With DFT-r2SCAN, we obtain for Ru5Al4Ge (P4/mmm) a C11 of 365 GPa, a C12 of 153 GPa, a C13 of 152 GPa, a C33 of 366 GPa, a C44 of 106 GPa and a C66 of 123 GPa.
With DFT-r2SCAN, we obtain for KBi3O4Br2 (Amm2) a 3p orbital population per K atom (occupied states) of 6.0, a potassium 3p band centre (filled states only, valence band top at zero) of -11.35 eV, a 6s orbital population per Bi atom (occupied states) of 1.7, a bismuth 6s band centre (filled states only, valence band top at zero) of -8.21 eV, a 6p orbital population per Bi atom (occupied states) of 1.4 and a bismuth 6p band centre (filled states only, valence band top at zero) of -3.04 eV.
With r2SCAN shifted to the HSE06 gap, we obtain for CsRb3Os2O8 (P-3m1) a refractive index at 589 nm (E ⊥ c) of 1.85 and a real part of the refractive index for E ∥ c at 589 nm of 1.87.
With DFT-r2SCAN, we obtain for Ni2Rh4Sn2B (I4/mmm) a magnetisation μ0M of 0.092 T and a spin polarization at the Fermi level of -66 %.
With r2SCAN+rVV10, we obtain for FrNbCl6 (C2/c) a NN Nb–Cl separation of 2.36 Å and a NN Fr–Cl separation of 3.59 Å.
With r2SCAN+rVV10, we obtain for Y4SiI5 (C2/m) a plasma frequency of 1.88 eV, a vF,rms of 3.50 ×10⁵ m/s, a product of electrical resistivity ρ and carrier mean free path λ of 53.1 ×10⁻¹⁶ Ω m², a smallest principal plasma frequency of 0.76 eV, a largest intraband plasma frequency of 3.02 eV and a ρ × λ (best axis) of 21.9 ×10⁻¹⁶ Ω m².
With r2SCAN+rVV10, we obtain for C27H28AsI2PPd (P1) an electron band mass of 11.00 mₑ.
Calculations on KSO2Br (Pmmn) with DFT-HSE06 yield a computed bandgap of 2.68 eV.
Calculations on CsMnTiBr6 (C2) with r2SCAN+U+rVV10 yield an average QTAIM charge of Cs of 0.88 e, an average QTAIM charge of Mn of 1.36 e, an average QTAIM charge of Ti of 1.82 e and an average QTAIM charge of Br of -0.68 e.
With DFT-r2SCAN, we obtain for ordered Zr3In0.75Al0.25 (P4/mmm) a C11 of 148 GPa, a C12 of 76.8 GPa, a C13 of 76.9 GPa, a C33 of 147 GPa, a C44 of 75.8 GPa and a C66 of 76.7 GPa.
With DFT-HSE06, we obtain for Er4(Te4O10)(SO4)4 (P-1) (remark: 4f levels left out) a computed smallest direct band-gap energy Eg,dir of 5.17 eV, a computed band gap with SOC of 5.14 eV and a computed direct band gap with SOC of 5.14 eV.
With DFT-r2SCAN, we obtain for ScAu3 (I4/mmm) an Au–Au nearest-neighbor distance of 2.92 Å and a NN Sc–Au separation of 2.92 Å.
With DFT-r2SCAN, we obtain for NdMg5Ni (Cmcm) a ρλ product along the least favorable axis of 40.2 ×10⁻¹⁶ Ω m².
With DFT-r2SCAN, we obtain for RhPt2Zn5 (I4/mmm) a rhodium 4d density of states at the Fermi energy per eV per rhodium atom of 0.39, a platinum 5d density of states at the Fermi energy per eV per platinum atom of 0.16 and a zinc 3d density of states at the Fermi energy per eV per zinc atom of 0.008.
Calculations on BaPt2Si2 (C2/m) with DFT-r2SCAN yield an unscreened Drude plasma frequency ħω_p of 3.30 eV, a minimum Drude plasma frequency over polarization directions of 3.10 eV, a lowest-energy plasmon of 12.55 eV, an αs (opaque sample) of 56 %, a T_vis of a 10 nm film of 31 % and a hyperbolic bandwidth of 0.00 eV.
Calculations on LaPdCuAl2 (P4/nmm) with DFT-r2SCAN yield a 5d orbital population per La atom (occupied states) of 2.2, a mean energy of the filled lanthanum 5d states measured from the Fermi level of -2.20 eV, a 4f orbital population per La atom (occupied states) of 0.1, a mean energy of the filled lanthanum 4f states measured from the Fermi level of -1.77 eV, a 4d orbital population per Pd atom (occupied states) of 9.3 and a mean energy of the filled palladium 4d states measured from the Fermi level of -3.59 eV.
Calculations on K2GeAs2 (Ibam) with r2SCAN+rVV10 yield a Ge quadrupolar coupling constant CQ (absolute value) of 3.57 MHz, a frequency of the uppermost Ge NQR line of 0.578 MHz, a zz component of the As electric-field-gradient tensor in its principal axis system of -22.4 ×10²¹ V/m², a η of the EFG at As of 0.75, an As quadrupolar coupling constant CQ (absolute value) of 168 MHz and a frequency of the uppermost As NQR line of 91.8 MHz.
With r2SCAN+U, we obtain for PbV6O11 (Cc) a compression modulus of 167 GPa.
Calculations on Li3Cr2PaSe6 (C2/m) with DFT-r2SCAN yield a ρλ product along the least favorable axis of 261 ×10⁻¹⁶ Ω m² and a spin polarisation of the current of 100 %.
Calculations on Hf2CoB2 (P4/mbm) with DFT-r2SCAN yield an imaginary part of the interband dielectric function at 0.5 eV of 44, an imaginary part of the interband dielectric function at 0.75 eV of 28, an imaginary part of the interband dielectric function at 1 eV of 22, an imaginary part of the interband dielectric function at 1.25 eV of 18, an imaginary part of the interband dielectric function at 1.5 eV of 15 and an imaginary part of the interband dielectric function at 2 eV of 15.
Calculations on VPdAl2 (P4/mmm) with DFT-r2SCAN yield an E_form of -0.58 eV atom⁻¹.
Calculations on Ba(OH)2·3H2O (Pnma) with DFT-HSE06 yield a computed bandgap of 6.74 eV.
Calculations on C29H20CoN2O3P (C2) with r2SCAN+rVV10 shifted to the HSE06 gap yield a n(0) of 1.80, an ε_inf of 3.24, a n(589 nm) of 1.85, a long-wavelength Δn of 0.075, a refractive-index anisotropy at 589 nm of 0.081 and a νd of 24.
Calculations on Y2AgO4 (I4/mmm) with DFT-r2SCAN yield a net magnetization of 0.00 μ_B/atom.
With r2SCAN+rVV10, we obtain for C11H12N4 (C2/c) an electron effective mass at 2° from the normal to the ab plane of 4.4 mₑ, an electron effective mass me* along the b direction of 5.2 mₑ and an effective electron mass at 2° to the a direction of 37 mₑ.
Calculations on Sr3Pd7Zn2 (R-3m) with DFT-r2SCAN yield an unscreened Drude plasma frequency ħω_p of 3.16 eV, a lowest-energy plasmon of 7.52 eV, a −ε′/ε″ (633 nm) of 0.18, an αs (opaque sample) of 43 %, a T_vis of a 10 nm film of 26 % and a hyperbolic bandwidth of 0.00 eV.
With r2SCAN+rVV10, we obtain for Ba5OS4 (I4) a 5p orbital population per Ba atom (occupied states) of 6.0, a barium 5p band centre (filled states only, valence band top at zero) of -11.46 eV, a 2p orbital population per O atom (occupied states) of 5.4, an oxygen 2p band centre (filled states only, valence band top at zero) of -0.66 eV, a 3p orbital population per S atom (occupied states) of 5.5 and a sulfur 3p band centre (filled states only, valence band top at zero) of -0.78 eV.
Calculations on Zr4In5Ga2 (P2/m) with DFT-r2SCAN yield an ε′(633 nm) of 6.3 and an imaginary relative permittivity (2nk) at 633 nm of 24.
With DFT-r2SCAN, we obtain for Y3Pd2Au (Cmmm) a NN Y–Pd separation of 3.02 Å and a NN Y–Au separation of 3.06 Å.
Calculations on TlBaPaS4 (I4mm) with r2SCAN+rVV10 yield an average volume per atom of 30.5 Å³/atom.
Calculations on Fr5ClF4 (C2/m) with r2SCAN+rVV10 shifted to the HSE06 gap yield an absorption threshold for vertical transitions at α = 1 μm⁻¹ of 6.03 eV, a computed absorption onset energy minus bandgap of 0.16 eV, an absorption threshold for vertical transitions at α = 10 μm⁻¹ of 7.15 eV, a direct-transition absorption coefficient α(589 nm) of 0.00 per μm and an ideal PCE at 0.5 μm absorber thickness (direct transitions only) of 0.0 %.
Calculations on Ba2MgIrO6 (Fm-3m) with GW (G0W0 from r2SCAN) yield a computed smallest direct band-gap energy Eg,dir of 1.54 eV, a quasi-particle pole strength at the valence band top of 0.69 and a Z_CBM of 0.71.